Calculated properties

| Compound | Space group | Theory | Remark | Result |
|---|---|---|---|---|
| InGaP$_2$O$_8$ | C2 | hybrid DFT (HSE06) | - | lowest zone-centre optic mode frequency (negative when imaginary) 54.73 1/cm |
| CsCl-type CoSi | Pm$\bar{3}$m | DFT (r2SCAN) | doubtful: the average over energy may be far from the value at the Fermi level itself, and can even change the other way | DOS within ~0.2 eV of E$_F$ 0.473 states/eV per atom; Fermi velocity averaged over the Fermi surface 2.730 10⁵ m/s; spin polarisation near the Fermi level -63.82 % |
| MgLa$_2$ZrO$_6$ | R$\bar{3}$ | DFT (PBEsol) | without LO-TO splitting | highest phonon wavenumber at q = 0 (without LO–TO splitting) 695 1/cm |
| BaGeSi | P-6m2 | DFT (r2SCAN) | - | unit-cell edge length a 4.326 angstrom; length of lattice vector c 4.975 angstrom; crystallographic density D$_x$ 4.903 g/cm3; mean nearest-neighbour distance 2.840 angstrom |